compound, space group, system, functional, remark, ΔE_sub [eV]
PbSnF4, C2221, "Sb substituting for Sn, 1 in 4", PBEsol, -, 2.22
TiSnS4, Imma, "Ga_Sn defect, on 1 of 6 sublattice sites", PET-OMAD-S+D3(BJ) (machine-learned potential), -, 0.36
HfSe2, P-3m1, "P_Se defect, (0001)-oriented, in-plane biaxial strain of -3%, 1 of 18 sites doped", PBE+D3(BJ), -, 1.68
ScTaB4, Pmmm, "Hf substituting for Sc, 1 in 4", PBE, -, 0.07
MgZnTe2, R3m, "Al_Zn defect (site 1 of 2), on 1 of 8 sublattice sites", vdW-DF2, doubtful: it includes the strain energy of another functional's geometry, 0.56
InGa3Se4, -, "Zn_In defect in a sheet, on 1 of 4 sublattice sites", r²SCAN, -, 0.77
ReMoO6, P4mm, "V substituting for Mo, 1 in 4", PBEsol, doubtful, -0.03
Au5Sb, R32, "Bi_Sb defect, on 1 of 4 sublattice sites", PBEsol, -, 0.13